Simulation summary

We ran DFT-HSE06 on an oxygen divacancy in zincite (zinc monoxide) (charge +1, spin 1/2, about C1 symmetry, nucleus: Zn with 3 O at 1.93 Å, 3.3 Å from the atom with the most spin) (remark: this charge is never the stable one; the isotropic part lacks core polarization) and found that its a_iso(⁶⁷Zn) is 65.8 MHz and its ⁶⁷Zn anisotropic hyperfine constant b (A∥ = a + 2b) is 5.63 MHz. When the complexation equilibrium [HfF(OH)(H₂O)₅]²⁺ + HF ⇄ [HfF₂(H₂O)₆]²⁺ in water is calculated with PBE0-D3(BJ)/SMD//B3LYP-D4 with 12 explicit outer waters (remark: not checked against measurements, and ωB97M-V/SMD's mean absolute error on binding constants is 1.8 log units), the log_10 K (25 °C) is 0.8. We ran r²SCAN+rVV10 on wurtzite GaN co-doped with Ca (8.33% of cation sites) and Hf (8.33% of cation sites) ((0001)-oriented film at 0% biaxial strain, single Ga₄₀Ca₄Hf₄N₄₈ special quasirandom structure) and found that its average Bader charge of Ga is 1.65 e, its average Bader charge of Ca is 1.46 e, its average Bader charge of Hf is 2.35 e and its average Bader charge of N is -1.69 e. We ran transition-state theory on HSE06-D3(BJ)//r²SCAN+rVV10 on the reaction C3H9Si* + NH3 → C3H11NSi + H* at a full inhibitor layer of (dimethylamino)trimethylsilane (bound by SiMe3(NMe2) + H* → SiC3H9* + C2H7N; 0.7 per nm²) on methylated a-SiO₂ (SiOCH model) with 2.8 Si-CH₃ and 1.4 OH per nm² (1.45 nm² supercell, gas pressure 10 Pa) (remark: r2SCAN+rVV10 missed its lab check on layers' densities and losses; one patch of a glass that a learned potential made; the slab may have a lower form) and found that its Arrhenius activation energy at 250 °C, relative to the adsorbed state is 1.48 eV, its log10 of the first-order rate constant for reaction of the adsorbed species, in s⁻¹, at 250 °C is -4.4, its log10 k_r (reverse reaction, k_r in s⁻¹) at 250 °C is 2.3, its Arrhenius desorption energy E_des of the gaseous product, T = 250 °C is 0.85 eV, its log10 of the desorption rate constant of the gaseous product in s⁻¹ at 250 °C is 9.8 and its log10 γ (γ = reaction probability per collision) at 250 °C is -16.0. When Hf(NH₂)I(a) → Hf(NH)I(a) + H(a) on HfN(100)-Hf/N is calculated with rev-vdW-DF2 (remark: the program warned about an electronic state; the barrier may be too low, as DFT didn't follow the whole path), the TS N···H distance (bond cleavage) is 1.40 angstrom, the magnitude of the imaginary vibrational wavenumber at the saddle point, slab kept rigid is 1312 cm^-1, the transition-state net Bader charge of the adsorbate is -0.41 e and the E_ZPE(TS) − E_ZPE(IS) is -0.16 eV. We ran harmonic transition-state theory on RPBE//rev-vdW-DF2 on RhCl(PF₃)₂* dissociation into RhCl(PF₃)* and PF₃* on Cl-precovered Rh(111) (2.5 Cl/nm²) (lateral cell area: 1.57 nm²) (remark: it may split as it lands; no saddle, as the path falls straight to the products; may be too fast, as any rise to the separated fragments isn't counted) and found that its log10 of the forward rate constant in s⁻¹ at 200 °C is 11.0, its log10 of the forward rate constant in s⁻¹ at 300 °C is 11.2 and its log10 of the forward rate constant in s⁻¹ at 400 °C is 11.4. We ran DFT-r2SCAN on an O atom (bonded to 1 Ga and 2 Zn; 3.71 Å from the defect) at an O vacancy holding one H (charge -1; as H on metal; the missing O was bonded to 2 Ga and 1 Zn; nearest metals Ga at 1.6 Å, Zn at 1.6 Å, Ga at 1.9 Å, Zn at 3.6 Å and Ga at 3.8 Å) in a-InGaZnO₄ (remark: such values missed their lab check; a learned potential made the glass; metals trap two of the electrons, and in HSE06 such forms are almost never as stable as charge +1; includes a lasting rearrangement of the glass) and found that its ¹⁷O quadrupolar coupling constant C_Q is 6.20 MHz and its EFG asymmetry parameter η is 0.33. We ran DFT-r2SCAN on a Si dangling bond with three O neighbors and an added F atom near the polar 4H-SiC/SiO₂ interface (depth 4.6 Å in a-SiO₂ from interface 1, on Si-face 4H-SiC (0001)) (remark: one site in one model; the site was built around H, so may be tight; a lower structure may be missing; not checked against measurements) and found that its passivation reaction energy referenced to F₂ molecules, with the Fermi level at midgap of 4H-SiC (negative = exothermic) is -5.99 eV and its passivation reaction energy (negative if exothermic) from HF, releasing 1/2 H2 (Fermi level at mid-gap of 4H-SiC) is -3.17 eV.